{"compound": "orthorhombic Pt-Cu-Al compound Pt2CuAl", "space_group": "Cmmm, No. 65", "method": "HSE06", "density of states within about 0.2 eV of the Fermi level [states/eV per atom]": 0.213, "mean Fermi velocity [10⁵ m/s]": 10.36, "shear modulus (Hill average) [GPa]": 82.46, "Young's modulus (Hill average) [GPa]": 218.3, "energy relative to the P4/mmm structure [meV/atom]": 42.32, "Poisson's ratio (Hill average)": 0.324}
{"compound": "orthorhombic Cu-Co compound CuCo5", "space_group": "Cmmm, No. 65", "system": "+0.75% biaxial strain in the (100) plane", "method": "LDA", "density of states within about 0.2 eV of the Fermi level [states/eV per atom]": 1.131, "spin polarisation near the Fermi level [%]": -70.25, "largest spin moment on one atom [μB]": 1.620}
{"compound": "rhombohedral Sc-Ir-Sn compound Sc2Ir3Sn2", "space_group": "R3m, No. 160", "method": "PBEsol", "density of states within about 0.2 eV of the Fermi level [states/eV per atom]": 0.383}
{"compound": "orthorhombic Mo-Fe compound MoFe3", "space_group": "Cmcm, No. 63", "method": "LDA", "density of states within about 0.2 eV of the Fermi level [states/eV per atom]": 0.964, "spin polarisation near the Fermi level [%]": -10.97, "largest spin moment on one atom [μB]": 2.295}
{"compound": "Nb2CoIr", "space_group": "Pmn21", "system": "-4.5% biaxial strain in the (010) plane, other dimensions held", "method": "PBEsol", "density of states within about 0.2 eV of the Fermi level [states/eV per atom]": 0.584, "energy relative to the unstrained cell [meV/atom]": 125.5, "mean in-plane stress, positive in tension [GPa]": -32.57}
{"compound": "tetragonal Rh-Pd-Zn compound Rh5Pd2Zn", "space_group": "I4/mmm, No. 139", "method": "r2SCAN", "density of states within about 0.2 eV of the Fermi level [states/eV per atom]": 1.366}
{"compound": "Nb2Se3", "space_group": "P21/m", "system": "+3.6% biaxial strain in the (100) plane, other dimensions held", "method": "TM", "density of states within about 0.2 eV of the Fermi level [states/eV per atom]": 0.558}
{"compound": "Heusler TiRu2Ga", "space_group": "Fm-3m", "method": "r²SCAN+SOC", "density of states within about 0.2 eV of the Fermi level [states/eV per atom]": 0.822}
{"compound": "Sr6In2O", "space_group": "Fm-3m", "system": "+1% uniaxial strain along [111]", "method": "r2SCAN", "density of states within about 0.2 eV of the Fermi level [states/eV per atom]": 1.123, "energy relative to the unstrained cell [meV/atom]": 0.552, "uniaxial stress, positive in tension [GPa]": 0.540}
{"compound": "V2Ni", "space_group": "I4/mcm", "method": "LDA", "density of states within about 0.2 eV of the Fermi level [states/eV per atom]": 1.213}
{"compound": "orthorhombic Mn-Pt-Co-Ni compound MnPtCo3Ni3", "space_group": "Amm2, No. 38", "system": "+1.5% biaxial strain in the (010) plane, other dimensions held", "method": "PBEsol", "density of states within about 0.2 eV of the Fermi level [states/eV per atom]": 1.176, "spin polarisation near the Fermi level [%]": -37.52, "largest spin moment on one atom [μB]": 3.026, "energy relative to the unstrained cell [meV/atom]": 6.256, "mean in-plane stress, positive in tension [GPa]": 6.153}
{"compound": "tetragonal Ta-Co compound Ta8Co", "space_group": "I4/mmm, No. 139", "method": "r2SCAN", "density of states within about 0.2 eV of the Fermi level [states/eV per atom]": 0.867}
{"compound": "trigonal molybdenum lead oxide MoPbO2", "space_group": "P3m1, No. 156", "method": "MS-B86bl", "density of states within about 0.2 eV of the Fermi level [states/eV per atom]": 0.445, "mean Fermi velocity [10⁵ m/s]": 5.184}
{"compound": "tetragonal Ni5GeS2", "space_group": "I4/mmm, No. 139", "method": "N12", "density of states within about 0.2 eV of the Fermi level [states/eV per atom]": 0.625}
{"compound": "Fe3CoPt4", "space_group": "C2/m", "method": "PBEsol", "density of states within about 0.2 eV of the Fermi level [states/eV per atom]": 0.716, "spin polarisation near the Fermi level [%]": -42.25, "largest spin moment on one atom [μB]": 2.906}
{"compound": "tetragonal Cu2CoGeTe4", "space_group": "I-42m, No. 121", "method": "r2SCAN", "remark": "not the ground state", "density of states within about 0.2 eV of the Fermi level [states/eV per atom]": 0.215, "spin polarisation near the Fermi level [%]": -18.97, "largest spin moment on one atom [μB]": 2.210}
{"compound": "tetragonal manganese iron indium nitride Mn2FeInN", "space_group": "P4/mmm, No. 123", "method": "HLE17", "density of states within about 0.2 eV of the Fermi level [states/eV per atom]": 0.474, "spin polarisation near the Fermi level [%]": -60.56, "largest spin moment on one atom [μB]": 3.297}
{"compound": "orthorhombic Ca-Pt-In-Sn compound CaPtInSn", "space_group": "Cmc21, No. 36", "system": "at 2 GPa", "method": "LDA", "density of states within about 0.2 eV of the Fermi level [states/eV per atom]": 0.346}
{"compound": "tetragonal barium manganese arsenide BaMnAs", "space_group": "P4/nmm, No. 129", "method": "TASK", "density of states within about 0.2 eV of the Fermi level [states/eV per atom]": 0.418, "spin polarisation near the Fermi level [%]": -56.74, "largest spin moment on one atom [μB]": 4.010}
{"compound": "tetragonal Hf-Ga compound Hf3Ga2", "space_group": "P4/mbm, No. 127", "method": "mBEEF", "density of states within about 0.2 eV of the Fermi level [states/eV per atom]": 1.008}
{"compound": "tetragonal cesium mercury phosphide CsHg2P", "space_group": "I41/amd, No. 141", "method": "SOGGA11", "density of states within about 0.2 eV of the Fermi level [states/eV per atom]": 0.383}
{"compound": "orthorhombic silver bismuth oxide Ag3BiO6", "space_group": "Cmmm, No. 65", "method": "revTPSS", "density of states within about 0.2 eV of the Fermi level [states/eV per atom]": 0.779}
{"compound": "V2Ir3Hg", "space_group": "P4/mmm", "method": "optB88-vdW", "density of states within about 0.2 eV of the Fermi level [states/eV per atom]": 0.969}
{"compound": "Ta2Cr", "space_group": "I4/mmm", "system": "+0.5% uniaxial strain along [110]", "method": "PBEsol", "density of states within about 0.2 eV of the Fermi level [states/eV per atom]": 1.136, "mean Fermi velocity [10⁵ m/s]": 3.919, "energy relative to the unstrained cell [meV/atom]": 0.039, "uniaxial stress, positive in tension [GPa]": 0.410}